Simulation summary

DFT (r2SCAN) run on Zr6PtSe2 (P-62m, hexagonal) finished: electronic DOS in a window of about ±0.2 eV centered on the Fermi energy = 0.449 states/eV per atom
DFT (r2SCAN) run on Gd4PtHg2Ga (Pmmm, orthorhombic) finished: electronic DOS in a window of about ±0.2 eV centered on the Fermi energy = 0.753 states/eV per atom, spin polarization around the Fermi energy = 23.99 %, max. atomic spin moment ms = 7.220 μB